compound & symmetry & case & theory & D(E) averaged from about 0.4 eV below to about 0.4 eV above EF [states/eV per atom] \\
\hline
Mo2TiSiC4 & P3m1 & neutral oxygen interstitial, 32-site supercell & PBEsol & 0.281 \\
WNbHfC3 & P3m1 & hafnium-site titanium, on 1 of 4 sublattice sites & SG4 & 0.294 \\